Compound & System & Theory & Remark & Initial-state component of the Ta 4f7/2 binding energy shift with respect to Ta coordinated by 5 Cl atoms in gaseous TaCl5 [eV] \\
\hline
Si0.5Ge0.5(100)-(2×1), with one H on each dimer atom & Ta atom (bonded to H and 5 Cl) of intact adsorbed TaCl5, coverage 0.82 per nm² & r²SCAN ΔSCF on r²SCAN+rVV10 geometries & not checked against measurements; one random arrangement of the alloy; less sure for a transition metal in a compound & -0.63 \\